Q: What does GGA-PBEsol give for an atomic H adsorbate on the (100)-oriented surface of cubic Cu (copper) (#225) (H bound to 1 terrace Cu midway between steps, H–H spacing 7.6 Å parallel to the steps, which run along [011] between 11.4 Å terraces on non-reconstructed vicinal (9 1̄ 1))?
A: The height above the unrelaxed terrace is 1.50 Å and the shortest H-Cu distance is 1.51 Å.